N solute at the (101̄3)[12̄10] symmetrical tilt grain boundary in hcp Ru, solute coverage of one atom per 0.67 nm² by r2SCAN meta-GGA (remark: this method missed its lab check) -> lowest segregation energy, referenced to an interstitial site in bulk Ru (negative values favour segregation) -1.35 eV